DFT results

We ran r2SCAN+rVV10 on Ag2Te2Se3 [P-1] and found that its total DOS at the Fermi energy calculated with SOC is 0.33 per eV per atom.
We ran r2SCAN+rVV10 on La2SbP [R-3m] and found that its total DOS at the Fermi energy calculated with SOC is 0.10 per eV per atom.
When K4AtO6 [R-3c] is calculated with r²SCAN, the total DOS at the Fermi energy calculated with SOC is 0.55 per eV per atom.
When Ag2BiAsTe4 [P2/m] is calculated with r2SCAN+rVV10, the total DOS at the Fermi energy calculated with SOC is 0.20 per eV per atom.
When HfTiGa2 [I4_1md] is calculated with r²SCAN, the total DOS at the Fermi energy calculated with SOC is 0.36 per eV per atom.
We ran r²SCAN on HfNiAu [I4mm] and found that its total DOS at the Fermi energy calculated with SOC is 0.35 per eV per atom.
We ran r2SCAN+U+rVV10 on CsHgFe2Cl8 [C2] and found that its total DOS at the Fermi energy calculated with SOC is 0.47 per eV per atom.
When Pd12GaBi3 [P4/mmm] is calculated with r²SCAN, the total DOS at the Fermi energy calculated with SOC is 0.46 per eV per atom.
We ran r²SCAN on Y3Os4Ge13 [Pm-3n] and found that its total DOS at the Fermi energy calculated with SOC is 0.33 per eV per atom.
When ScPd6Pt [P4/mmm] is calculated with r²SCAN, the total DOS at the Fermi energy calculated with SOC is 0.95 per eV per atom.
When BaAu4In2Bi [R-3m] is calculated with r²SCAN, the total DOS at the Fermi energy calculated with SOC is 0.36 per eV per atom.
We ran r²SCAN on Nb4W3 [Cm] and found that its total DOS at the Fermi energy calculated with SOC is 0.76 per eV per atom and its cohesive energy Ec including the spin-orbit interaction is 6.91 eV per atom.
We ran r²SCAN on ScTaNb4 [P-1] and found that its total DOS at the Fermi energy calculated with SOC is 1.19 per eV per atom and its cohesive energy Ec including the spin-orbit interaction is 6.06 eV per atom.
We ran r²SCAN on WMo2Al [P4_2/mmc] and found that its total DOS at the Fermi energy calculated with SOC is 0.43 per eV per atom.
We ran r²SCAN on Sc6SiTe2 [Pnma] and found that its total DOS at the Fermi energy calculated with SOC is 0.58 per eV per atom.
We ran r²SCAN on Pd5Pt5Cu2 [C2/m] and found that its total DOS at the Fermi energy calculated with SOC is 1.17 per eV per atom.
We ran r²SCAN on Sr2MgNi3Sn4 [P-4m2] and found that its total DOS at the Fermi energy calculated with SOC is 0.51 per eV per atom.
We ran r²SCAN on Ca7Pt2Ag2 [Imm2] and found that its total DOS at the Fermi energy calculated with SOC is 0.50 per eV per atom.
We ran r2SCAN+rVV10 on LaSnSb [Cmcm] and found that its total DOS at the Fermi energy calculated with SOC is 0.44 per eV per atom.
When Ca3Au4In [R-3m] is calculated with r²SCAN, the total DOS at the Fermi energy calculated with SOC is 0.41 per eV per atom.
When NiSn6Bi [C2/m] is calculated with r²SCAN, the total DOS at the Fermi energy calculated with SOC is 0.44 per eV per atom.
We ran r²SCAN on Hf2Mo3B4 [Pnma] and found that its total DOS at the Fermi energy calculated with SOC is 0.21 per eV per atom.
When Ba2Au2Zn3 [C2/m] is calculated with r²SCAN, the total DOS at the Fermi energy calculated with SOC is 0.63 per eV per atom.
When Ta3RuRh2 [P4/mmm] is calculated with r²SCAN, the total DOS at the Fermi energy calculated with SOC is 0.90 per eV per atom and the cohesive energy Ec including the spin-orbit interaction is 6.95 eV per atom.